DFT results

When FeCo2PtN in P4/mmm (at 9 GPa) is calculated with DFT-r2SCAN, the electronic DOS in a window of about ±0.2 eV centered on the Fermi energy is 0.514 states/eV per atom, the spin polarization near the Fermi level is -66.74 % and the maximum spin magnetic moment on a single atom is 2.897 μ_B.
When S4ScTa in #10 (+2.4% equibiaxial strain in (100), other strain components zero) is calculated with DFT (LDA), the electronic DOS in a window of about ±0.2 eV centered on the Fermi energy is 0.109 states/eV per atom, the strain energy Es is 11.59 meV/atom and the mean biaxial stress (tension positive) is 3.857 GPa.
When B4Nb3 in #71 (uniaxially strained by +2.4% along [100]) is calculated with optPBE-vdW, the electronic DOS in a window of about ±0.2 eV centered on the Fermi energy is 0.299 states/eV per atom.
We ran DFT-PBEsol on Fe5Co2Pt in R3m (+3% biaxial strain in the (0001) plane) and found that its electronic DOS in a window of about ±0.2 eV centered on the Fermi energy is 0.954 states/eV per atom, its spin polarization near the Fermi level is -66.15 %, its maximum spin magnetic moment on a single atom is 2.776 μ_B, its strain energy Es is 27.19 meV/atom and its mean biaxial stress (tension positive) is 11.69 GPa.
When HoMn2 in #227 is calculated with DFT-PBEsol, the electronic DOS in a window of about ±0.2 eV centered on the Fermi energy is 5.003 states/eV per atom and the spin polarization near the Fermi level is -81.46 %.
We ran DFT-HSE06 on Co4FePd in #191 and found that its electronic DOS in a window of about ±0.2 eV centered on the Fermi energy is 0.385 states/eV per atom, its spin polarization near the Fermi level is -46.65 % and its maximum spin magnetic moment on a single atom is 3.302 μ_B.
We ran DFT-HSE06 on NbRuMo4 in Cmmm and found that its electronic DOS in a window of about ±0.2 eV centered on the Fermi energy is 0.645 states/eV per atom, its shear modulus (VRH average) is 120.5 GPa, its E_VRH is 315.1 GPa, its Hill-averaged Poisson ratio is 0.308, its polycrystalline P-wave velocity is 6.468 km s⁻¹ and its aggregate shear-wave velocity VS is 3.410 km s⁻¹.
When Cu8Ga in I4/mmm (+2% uniaxial strain along [001], other dimensions held) is calculated with DFT-r2SCAN, the electronic DOS in a window of about ±0.2 eV centered on the Fermi energy is 0.309 states/eV per atom, the strain energy Es is 2.298 meV/atom and the σ_uniaxial (tensile > 0) is 3.450 GPa.
When Au3Cu2La2 in #12 (under 3 GPa) is calculated with DFT-PBEsol, the electronic DOS in a window of about ±0.2 eV centered on the Fermi energy is 0.593 states/eV per atom.
When Nb3Si2 in #127 (-3% equibiaxial strain in (110), other strain components zero) is calculated with DFT-r2SCAN, the electronic DOS in a window of about ±0.2 eV centered on the Fermi energy is 0.630 states/eV per atom, the strain energy Es is 47.17 meV/atom and the mean biaxial stress (tension positive) is -16.60 GPa.
When Nb4CN3 in Cmmm is calculated with revTPSS, the electronic DOS in a window of about ±0.2 eV centered on the Fermi energy is 0.385 states/eV per atom.
We ran SCAN on PdRhV2 in #123 and found that its electronic DOS in a window of about ±0.2 eV centered on the Fermi energy is 0.884 states/eV per atom and its Fermi velocity averaged over the Fermi surface is 3.902 10⁵ m/s.
We ran DFT-PBEsol on Al2C3Ta5 in #166 and found that its electronic DOS in a window of about ±0.2 eV centered on the Fermi energy is 0.201 states/eV per atom.
When Co3NiRu3 in #107 (-1.5% (001) biaxial strain) is calculated with DFT-r2SCAN, the electronic DOS in a window of about ±0.2 eV centered on the Fermi energy is 1.008 states/eV per atom, the spin polarization near the Fermi level is -13.27 % and the maximum spin magnetic moment on a single atom is 2.045 μ_B.
We ran DFT-HSE06 on CoNiSi4Ta2 in #6 and found that its electronic DOS in a window of about ±0.2 eV centered on the Fermi energy is 0.301 states/eV per atom.
We ran DFT-PBEsol on VTiTaSi3 in Imm2 and found that its electronic DOS in a window of about ±0.2 eV centered on the Fermi energy is 0.712 states/eV per atom.
When Ni3V in #194 (in the NbNi3 lattice) is calculated with DFT-r2SCAN, the electronic DOS in a window of about ±0.2 eV centered on the Fermi energy is 0.856 states/eV per atom.
We ran vdW-DF3-opt1 on Ge3Pb5 in #42 and found that its electronic DOS in a window of about ±0.2 eV centered on the Fermi energy is 0.263 states/eV per atom.
We ran DFT (LDA) on S4Se2VZr2 in #156 and found that its electronic DOS in a window of about ±0.2 eV centered on the Fermi energy is 0.400 states/eV per atom, its spin polarization near the Fermi level is -25.25 % and its maximum spin magnetic moment on a single atom is 0.787 μ_B.
When Al4Ru3 in #166 is calculated with MS2, the electronic DOS in a window of about ±0.2 eV centered on the Fermi energy is 0.393 states/eV per atom.
When Cu3Mg3Sb4 in #215 is calculated with DFT-PBEsol, the electronic DOS in a window of about ±0.2 eV centered on the Fermi energy is 0.379 states/eV per atom.
We ran r²SCAN+SOC on AsPt in #194 and found that its electronic DOS in a window of about ±0.2 eV centered on the Fermi energy is 0.513 states/eV per atom and its Fermi velocity averaged over the Fermi surface is 5.951 10⁵ m/s.
We ran SCAN+rVV10 on Al3Rh5 in #65 (+0.5% (001) biaxial strain) and found that its electronic DOS in a window of about ±0.2 eV centered on the Fermi energy is 0.514 states/eV per atom.
We ran DFT-PBEsol on NiCu4Al2 in R-3m and found that its electronic DOS in a window of about ±0.2 eV centered on the Fermi energy is 0.374 states/eV per atom.
When C15b Cu4MgSn (uniaxially strained by -0.75% along [001]) is calculated with DFT-PBEsol, the electronic DOS in a window of about ±0.2 eV centered on the Fermi energy is 0.149 states/eV per atom, the strain energy Es is 0.383 meV/atom and the σ_uniaxial (tensile > 0) is -1.038 GPa.
We ran AM05 on Mg2OSc6 in #225 (-1.2% (001) biaxial strain) and found that its electronic DOS in a window of about ±0.2 eV centered on the Fermi energy is 1.096 states/eV per atom.
We ran DFT-PBEsol on BGaIn3P5 in #160 (in the In3GaBAs5 lattice) and found that its electronic DOS in a window of about ±0.2 eV centered on the Fermi energy is 0.035 states/eV per atom.
When Ag2Ni5Sn in #139 is calculated with vdW-DF-cx, the electronic DOS in a window of about ±0.2 eV centered on the Fermi energy is 0.990 states/eV per atom.
We ran DFT-r2SCAN on CGeRu2Y in #63 and found that its electronic DOS in a window of about ±0.2 eV centered on the Fermi energy is 0.481 states/eV per atom.
We ran DFT-r2SCAN on HHoTe in #187 (remark: not the ground state) and found that its electronic DOS in a window of about ±0.2 eV centered on the Fermi energy is 1.768 states/eV per atom, its Fermi velocity averaged over the Fermi surface is 0.672 10⁵ m/s, its spin polarization near the Fermi level is -87.59 % and its maximum spin magnetic moment on a single atom is 3.743 μ_B.
We ran MS-PBEl on TiCo2IrSi5 in P3m1 (-0.5% biaxial strain in the (0001) plane) and found that its electronic DOS in a window of about ±0.2 eV centered on the Fermi energy is 0.498 states/eV per atom, its strain energy Es is 0.655 meV/atom and its mean biaxial stress (tension positive) is -1.265 GPa.
We ran DFT (LDA) on Au2Pb5 in #166 and found that its electronic DOS in a window of about ±0.2 eV centered on the Fermi energy is 0.538 states/eV per atom.